r2SCAN+rVV10 gives I₄InRb (R3c) a hole effective mass mh* in the (001) plane of 4.0 m0 and a hole mass parallel to the c-axis of 4.3 m0. r2SCAN gives Pt₄Sc₅Si₆ (Immm) an interband part of Im ε(ω) at a photon energy of 3 eV of 17 and an interband part of Im ε(ω) at a photon energy of 5 eV of 9.7.